[LDA] HfV2Ga4 (space group I4/mmm): mean density of states in a window of roughly ±0.2 eV centred on E_F = 0.341 states/eV per atom